First-principles data

According to PBEsol, the (010) surface of Ti2SiGe [P21/m] (5.4 Å film) has an average distance from each atom to its closest neighbor of 2.477 angstrom, a vertical distance between the film's topmost and bottommost nuclei of 4.086 angstrom and a shortest interatomic distance of 2.365 angstrom.

At the PBEsol level, In3AlGa2P3As3 (010) [Cm] (12.2 Å thin film) shows an average distance from each atom to its closest neighbor of 2.435 angstrom, a vertical distance between the film's topmost and bottommost nuclei of 11.18 angstrom and a shortest interatomic distance of 2.348 angstrom.

At the PBEsol level, Bi2O2Se (101) [I4/mmm] (11.1 Å thin film) shows an average distance from each atom to its closest neighbor of 2.349 angstrom, a vertical distance between the film's topmost and bottommost nuclei of 9.604 angstrom and a shortest interatomic distance of 2.155 angstrom.

At the PBEsol level, Li3Al2GaO6 (010) [C2/m] (12.8 Å thin film) shows an average distance from each atom to its closest neighbor of 1.915 angstrom, a vertical distance between the film's topmost and bottommost nuclei of 11.48 angstrom and a shortest interatomic distance of 1.768 angstrom.

According to PBE, zinc-blende GaN (110) (9.7 Å thin film) has an average distance from each atom to its closest neighbor of 1.925 angstrom, a vertical distance between the film's topmost and bottommost nuclei of 8.108 angstrom and a shortest interatomic distance of 1.862 angstrom.

According to r²SCAN, Li2PbGeS4 (100) [I-42m] (9.7 Å thin film) has an average distance from each atom to its closest neighbor of 2.365 angstrom, a vertical distance between the film's topmost and bottommost nuclei of 9.272 angstrom and a shortest interatomic distance of 2.190 angstrom.

At the PBEsol level, MgZrRuGa (110) [F-43m] (4.5 Å thin film) shows an average distance from each atom to its closest neighbor of 2.592 angstrom, a vertical distance between the film's topmost and bottommost nuclei of 2.768 angstrom and a shortest interatomic distance of 2.475 angstrom.

At the PBEsol level, the (11-20) surface of HfNbCN [P-6m2] (3.7 Å film) shows an average distance from each atom to its closest neighbor of 2.043 angstrom, a vertical distance between the film's topmost and bottommost nuclei of 2.508 angstrom and a shortest interatomic distance of 2.002 angstrom.

At the PBEsol level, the (010) surface of Sn2Ge3Se2Te3 [Cm] (4.2 Å film) shows an average distance from each atom to its closest neighbor of 2.712 angstrom, a vertical distance between the film's topmost and bottommost nuclei of 2.382 angstrom and a shortest interatomic distance of 2.560 angstrom.

At the PBE level, PdAl2 (111) [Fm-3m] (13.7 Å thin film) shows an average distance from each atom to its closest neighbor of 2.541 angstrom, a vertical distance between the film's topmost and bottommost nuclei of 11.49 angstrom and a shortest interatomic distance of 2.497 angstrom.

At the PBEsol level, the (100) surface of SnSi2 [I4/mmm] (5.0 Å film) shows an average distance from each atom to its closest neighbor of 2.607 angstrom, a vertical distance between the film's topmost and bottommost nuclei of 3.195 angstrom and a shortest interatomic distance of 2.451 angstrom.

According to PBE, AuGaAl (110) [F-43m] (4.3 Å thin film) has an average distance from each atom to its closest neighbor of 2.651 angstrom, a vertical distance between the film's topmost and bottommost nuclei of 2.483 angstrom and a shortest interatomic distance of 2.615 angstrom.

According to PBEsol, TaWSi4 (100) [C2/m] (16.0 Å thin film) has an average distance from each atom to its closest neighbor of 2.589 angstrom, a vertical distance between the film's topmost and bottommost nuclei of 14.39 angstrom and a shortest interatomic distance of 2.537 angstrom.

At the r²SCAN+D3(BJ) level, a sheet of In2TeSe [Pmn21] (2 layers) shows an average distance from each atom to its closest neighbor of 2.700 angstrom, a thickness d from the bottommost to the topmost atom of 14.48 angstrom and an average layer spacing d_avg of 8.768 angstrom.

According to PBE, CaSO4 (110) [F-43m] (6.0 Å thin film) has an average distance from each atom to its closest neighbor of 1.608 angstrom, a vertical distance between the film's topmost and bottommost nuclei of 2.858 angstrom and a shortest interatomic distance of 1.486 angstrom.

At the PBEsol level, MoReS2Te2 (110) [Imm2] (5.0 Å thin film) shows an average distance from each atom to its closest neighbor of 2.452 angstrom, a vertical distance between the film's topmost and bottommost nuclei of 3.722 angstrom and a shortest interatomic distance of 2.297 angstrom.